orthorhombic LaYbO<sub>3</sub> (Pnma) by DFT-HSE06 => computed band gap 4.99 eV